DFT results

Q: What does ωB97X-D3(BJ) give for the ligand redistribution MoCl4(g) + Si2H6(g) → MoHCl3(g) + SiH3SiH2Cl(g)?
A: The reaction entropy at 298 K and 1 bar is 28.4 J/(mol K) and the zero-point contribution to the reaction enthalpy is -0.1 kJ/mol.